DFT results

Si (Fd-3m), ordered alloy with Ti on 1 of 16 Si sites, neutral Si15Ti cell of symmetry F-43m, in tension along [111], other stresses relaxed / r²SCAN / true tensile stress (at 15% tensile strain) 17.0 GPa / true tensile stress (at 17.5% tensile strain) 18.1 GPa / true tensile stress (at 18.4% tensile strain) 18.1 GPa / true tensile stress (at 20% tensile strain) 17.9 GPa / true tensile stress (at 22.5% tensile strain) 16.2 GPa
t-Hf₀.₅Zr₀.₅O₂:Bi (P42/nmc) with 18.8% Bi on the cation sublattice and 4.69% charge-compensating V_O on the O sublattice, fully relaxed, single Hf₁₃Zr₁₃Bi₆O₆₁ SQS / r2SCAN+rVV10 (remark: this method missed its lab check; the tetragonal cell is distorted, and is tetragonal only on average) / mean static permittivity (at fixed strain) 37.5 / lowest principal static permittivity (at fixed strain) 33.0 / middle principal static permittivity (at fixed strain) 38.0 / highest principal static permittivity (at fixed strain) 41.6
the gas-phase reaction TaCpCl4 → TaCl4 + Cp / a collision-limit estimate on PBE0-D3(BJ) (remark: not checked against measurements) / log10 of an upper bound on the high-pressure rate constant in s⁻¹ (200 °C) -8.6 / log10 of an upper bound on the high-pressure rate constant in s⁻¹ (300 °C) -3.4 / log10 of an upper bound on the high-pressure rate constant in s⁻¹ (400 °C) 0.3
Ga1 Ni1 Zr1 (P6̄2m), crystal structure from r2SCAN / PBEsol + Boltzmann transport with a constant relaxation time (remark: the same calculation in r2SCAN missed its lab check on Hall coefficients for a constant mean free path; so anisotropic that a polycrystal's value can lie far from the mean) / ordinary weak-field Hall coefficient at 295 K (negative if electron-like) (field along a) -2.53 ×10⁻¹⁰ m³/C / ordinary weak-field Hall coefficient at 295 K (negative if electron-like) (field along c) 28.8 ×10⁻¹⁰ m³/C / ordinary weak-field Hall coefficient at 295 K (negative if electron-like) (averaged over directions) 7.93 ×10⁻¹⁰ m³/C
tungsten (Im3̄m), under equibiaxial tensile strain in the (100) plane, relaxed along the normal / r²SCAN / mean in-plane true stress (at 9.5% biaxial strain) 35.4 GPa / mean in-plane true stress (at 10% biaxial strain) 32.5 GPa
a-InGaZnO (In:Ga:Zn = 2:2:1), O atom (bonded to 2 In and 1 Ga; 3.74 Å from the defect) at interstitial H (charge +1; as a hydroxyl; nearest metals Ga at 2.4 Å, In at 2.5 Å, Ga at 2.7 Å, Ga at 2.8 Å and In at 3.2 Å) / r²SCAN (remark: not checked against measurements; a learned potential made the glass; without the cell's charged background, about 0.2 eV higher per unit of positive charge; with the core hole its sign may differ) / initial-state O 1s binding-energy shift (relative to its element's mean in the defect-free film) 0.34 eV / initial-state O 1s binding-energy shift (relative to the same atom without the defect) 0.06 eV
quartz (silica) (P3₂21), Mg_{Si}-C_{O} associate, Q = 0, S = 1, ~C1 / PBEsol on HSE06 geometries (remark: such values missed their lab check; the ground state is unsure; not corrected for spin contamination) / zero-field splitting D (spin-spin part only) 21363 MHz / size of the zero-field splitting E (spin-spin part only) 579 MHz
gaseous ReOCl⁺, quartet, cation of: chlorooxorhenium / ωB97M-V//ωB97X-D3(BJ) (remark: the doublet is spin-contaminated, so the true gap may differ much) / electronic energy of the doublet relative to the quartet 0.31 eV
gaseous Sn(NEtMe)4, name: tetrakis(ethylmethylamido)tin / ωB97X-D3(BJ) / shortest Sn-N distance (center to ligand) 2.006 Å / longest Sn-N distance (center to ligand) 2.028 Å / smallest N-Sn-N angle 105 degrees / largest N-Sn-N angle 112 degrees
polar dissociation of an isolated MgHCl molecule to MgCl⁺ and H⁻ by electron impact / CCSD(T)//ωB97X-D3(BJ) (remark: not checked against measurements) / thermochemical threshold energy at 0 K 9.93 eV
an O vacancy in amorphous In-Ga-Zn oxide (In:Ga:Zn = 2:1:3), Fermi level at the conduction band minimum, against ½O2 / r²SCAN (remark: a learned potential made the glass; not checked against measurements; some of its traps are shallow in r2SCAN, and may ionise in a larger cell) / standard deviation over sites of the formation energy (charge 0) 0.37 eV
Si3Ge (P-4m2) with In on 1.04% of the Si sites (3.8×10²⁰ cm⁻³), ordered alloy, periodic array of neutral dopants, site beside 2 Si and 2 Ge, at the undoped r2SCAN lattice, site symmetry mm2, no spin-orbit coupling / LAK on r2SCAN geometries (remark: not checked against measurements; another form is close in energy, and other methods may prefer it) / spectral weight kept by the unfolded band (at the Fermi surface) 67 % / share of the band on In (at the Fermi surface) 8.7 % / share of the band on the replaced atom before doping (at the Fermi surface) 0.7 %
electron-induced dipolar dissociation (DD) of an isolated PS molecule into P⁺ and S⁻ / PBE0-D3(BJ)//ωB97X-D3(BJ) (remark: not checked against measurements) / thermochemical threshold energy at 0 K 12.94 eV
gallium nitride (P6₃mc), interstitial sodium at an extrinsic stacking fault (ESF) on the (0001) plane, net charge +1 e / HSE06 on r2SCAN geometries (remark: not checked against measurements) / segregation energy (on the lowest site in or beside the fault, negative if bound, from the side of the polar fault on which the guest's energy is lower) 0.302 eV
holes self-trapped as a peroxide in the +2 charge state in amorphous indium zinc oxide (In:Zn atomic ratio 1:1), within a few Å of a VBM O site, initial bond lengths: O–Zn 1.90 and 1.92 Å, O–In 2.13 Å / DD-PBE0 (remark: a learned potential made the glass; not checked against measurements, and a related check on crystals missed; one site in one model; includes a lasting rearrangement of the glass) / transition level below conduction band (+2/0) 1.53 eV / transition level above valence band (+2/0) 1.09 eV
diffusion of Ni along the fcc Ag Σ5 (210)[001] symmetric tilt GB / GGA-PBEsol (remark: the same calculation in r2SCAN missed its lab check; may depend on the cell's width) / energy of the Ni interstitial or interstitialcy above the most stable state of Ni there 0.19 eV
(112̄0) 180° domain wall in wurtzite AgI, a-plane (armchair) inversion domain boundary, +3% basal-plane biaxial strain / GGA-PBEsol (remark: not checked against measurements) / wall energy 33.4 mJ/m² / barrier for the whole wall to move one step 31.0 mJ/m² / change in polarization across the wall 39.2 μC/cm²
alpha-Al2O3 (R-3c), Cl on O's site next to interstitial O, charge -1 / r²SCAN / Bader charge of Al (one atom 4.2 Å from the defect's centre) 2.51 e / Bader charge of O (one atom 4.3 Å from the defect's centre) -1.67 e / Bader charge of Al (one atom 4.8 Å from the defect's centre) 2.50 e / Bader charge of Al (one atom 5.7 Å from the defect's centre) 2.49 e / Bader charge of O (one atom 6.2 Å from the defect's centre) -1.66 e / Bader charge of O (one atom 6.4 Å from the defect's centre) -1.66 e
aluminum nitride, Zn_{Al} defect, lowest-energy configuration for each charge state / r²SCAN (remark: one charge would lose its carrier to a band; not checked against measurements) / transition level above valence band (+1/0) -0.10 eV / pressure coefficient of the transition level's height above the valence band (+1/0) -2 meV/GPa / pressure coefficient of the transition level's depth below the conduction band (+1/0) 44 meV/GPa
the reaction BH2N(C(CH3)(NCH3))(CH3)* → Me-amd* + BH2* on Cu(111), Me-amd: N,N'-dimethylacetamidinate / RPBE//rev-vdW-DF2 / energy of the transition state relative to the gas-phase reactant 1.53 eV
SiClN(C(CH3)(NCH3))(CH3) adsorbed on Ni/Si-terminated NiSi(010) (axes b < a < c) / r2SCAN+rVV10//rev-vdW-DF2 (remark: the same calculation in rev-vdW-DF2 missed its lab check; some starts fell apart, so it may be short-lived) / formation energy (against CH4(g), NH3(g), SiH4(g), HCl(g) and H2(g)) 1.12 eV
a-InGaZnO (In:Ga:Zn = 2:1:2), O atom (bonded to 2 In, 1 Ga and 1 Zn at 1.97 to 2.25 Å), quenched sample no. 2, free of defects / LAK on r2SCAN geometries (remark: such values missed their lab check; a learned potential made the glass) / quadrupole coupling C_Q of ¹⁷O 2.46 MHz
reaction Rh(acac)3(g) + 18 HCOOH(g) → Rh(s) + 33 CO(g) + 39/2 H2(g) + 9 H2O(g), acac: acetylacetonate / RPBE//rev-vdW-DF2 (remark: this method missed its lab check, putting depositions too far uphill) / electronic reaction energy 31.61 eV / reaction free energy with each gas at 1 bar (200 °C) -3.29 eV / reaction free energy with each gas at 1 bar (300 °C) -9.31 eV / reaction free energy with each gas at 1 bar (400 °C) -15.34 eV
amorphous In-Ga-Zn oxide (In:Ga:Zn = 1:3:2), H atom (neighbours In at 2.25 Å (which has 4 O); nearest O at 2.32 and 2.63 Å) with the most spin in its sphere at interstitial H (charge 0; as H on metal; nearest metals In at 2.2 Å, Ga at 2.7 Å, Ga at 2.9 Å, Zn at 3.0 Å and Zn at 3.0 Å) / HSE06 on r2SCAN geometries (remark: a learned potential made the glass; this form is never the stable one in HSE06) / isotropic ¹H hyperfine coupling 1254 MHz / principal ¹H hyperfine value (smallest in size) 1252 MHz / principal ¹H hyperfine value (middle in size) 1253 MHz / principal ¹H hyperfine value (largest in size) 1256 MHz